Calculated properties

Compound	Symmetry	Functional	Formation enthalpy [eV/atom]
intermetallic Au6Zn8Ga	R-3, no. 148	DFT-PBEsol	-0.18